Ba4Au3 (space group C2/m, no. 12) | DFT (r2SCAN) | elastic constant C44: 10.0 GPa | elastic constant C55: 9.5 GPa | elastic constant C66: 7.4 GPa | elastic constant C15: -2.9 GPa | elastic constant C25: 1.0 GPa | elastic constant C35: 1.1 GPa
Fe2Ni8Al (space group C2/m, no. 12) | DFT (r2SCAN) | elastic constant C11: 331 GPa | elastic constant C12: 165 GPa | elastic constant C13: 103 GPa | elastic constant C22: 258 GPa | elastic constant C23: 166 GPa | elastic constant C33: 341 GPa
Ca2PdSi3 (space group P6/mmm, no. 191) | DFT (r2SCAN) | elastic constant C11: 198 GPa | elastic constant C12: 62.5 GPa | elastic constant C13: 31.0 GPa | elastic constant C33: 95.2 GPa | elastic constant C44: 38.2 GPa
FePdAs (space group P21/m, no. 11) | DFT (r2SCAN) | elastic constant C11: 159 GPa | elastic constant C12: 115 GPa | elastic constant C13: 102 GPa | elastic constant C22: 161 GPa | elastic constant C23: 99.5 GPa | elastic constant C33: 203 GPa
Zr3Fe7B2 (space group R-3m) | DFT (r2SCAN) | elastic constant C11: 267 GPa | elastic constant C12: 76.2 GPa | elastic constant C13: 111 GPa | elastic constant C33: 276 GPa | elastic constant C44: 84.3 GPa | elastic constant C14: 6.3 GPa
Fe2Ir (space group C2/m) | DFT (r2SCAN) | elastic constant C46: 0.7 GPa
Mn4GeSe8 (space group F-43m, no. 216) | DFT (r2SCAN) | elastic constant C11: 63.9 GPa | elastic constant C12: 37.5 GPa | elastic constant C44: 24.5 GPa
SnB2S4 (space group P21/c, no. 14) | DFT (r2SCAN) | elastic constant C11: 57.1 GPa | elastic constant C12: 22.3 GPa | elastic constant C13: 26.2 GPa | elastic constant C22: 88.2 GPa | elastic constant C23: 21.5 GPa | elastic constant C33: 96.3 GPa
MoCrIr2 (space group Pmm2, no. 25) | DFT (r2SCAN) | elastic constant C44: 128 GPa | elastic constant C55: 137 GPa | elastic constant C66: 156 GPa
La2FeSn4 (space group Amm2) | DFT (r2SCAN) | elastic constant C11: 125 GPa | elastic constant C12: 27.3 GPa | elastic constant C13: 39.6 GPa | elastic constant C22: 114 GPa | elastic constant C23: 40.0 GPa | elastic constant C33: 83.8 GPa
Sc5MgIr6 (space group Immm) | DFT (r2SCAN) | elastic constant C44: 92.6 GPa | elastic constant C55: 78.4 GPa | elastic constant C66: 92.6 GPa
Tb3O2(SeO3)2Cl (space group Pnma, no. 62) | DFT (r2SCAN) | elastic constant C44: 49.4 GPa | elastic constant C55: 27.1 GPa | elastic constant C66: 50.3 GPa
ScZrFe2Ge2C (space group Cm, no. 8) | DFT (r2SCAN) | elastic constant C46: -3.2 GPa
LaNbGe3 (space group P63/mmc) | DFT (r2SCAN) | elastic constant C11: 205 GPa | elastic constant C12: 69.4 GPa | elastic constant C13: 62.4 GPa | elastic constant C33: 182 GPa | elastic constant C44: 69.5 GPa
C4H6AgN3O3S (space group P-1) | r²SCAN+rVV10 | elastic constant C45: -1.1 GPa | elastic constant C46: 2.7 GPa | elastic constant C56: 0.0 GPa
Ca2Zn2Ge (space group C2/m, no. 12) | DFT (r2SCAN) | elastic constant C11: 87.9 GPa | elastic constant C12: 30.9 GPa | elastic constant C13: 24.8 GPa | elastic constant C22: 92.8 GPa | elastic constant C23: 33.1 GPa | elastic constant C33: 81.7 GPa